DFT results

a-InGaZnO4 cooled at a rate of 270 × 10¹² K/s, In atom (bonded to 6 O; 3.69 Å from the defect) at interstitial H (charge -1; as H on metal; nearest metals Ga at 1.6 Å, Zn at 2.5 Å, Zn at 2.8 Å, Ga at 3.1 Å and Ga at 3.2 Å) by DFT (r2SCAN) (remark: such values missed their lab check, which had only other elements; a learned potential made the glass; usually not the lowest form at this charge; the sign means little, as η is near 1) → ¹¹⁵In C_Q 163 MHz, electric-field-gradient (EFG) asymmetry η 0.90